{"compound": "β-Si3N4(0001) surface with OH and NH densities of 6.0 and 6.0 nm⁻², respectively", "system": "tricarbonyl(trimethylenemethane)ruthenium adsorbed on a full inhibitor layer of bis(dimethylamino)dimethylsilane (bound by SiMe2(NMe2)2 + H* → SiC4H12N* + C2H7N; 2.0 per nm²), 1.50 nm² cell", "method": "optB88-vdW//r2SCAN+rVV10", "remark": "not checked against measurements; the slab has a lower form", "energy of molecular adsorption, with negative values meaning bound [eV]": -0.57}
{"compound": "amorphous SiO2 surface with an OH density of 4.1 nm⁻²", "system": "MoCl5 adsorbed on a full inhibitor layer of acetic acid (bound by AcOH + OH* → C2H3O2* + H2O; 3.4 per nm²), 1.45 nm² cell", "method": "r2SCAN+rVV10", "remark": "not checked against measurements; one patch of a glass that a learned potential made; the slab has a lower form", "energy of molecular adsorption, with negative values meaning bound [eV]": -1.18}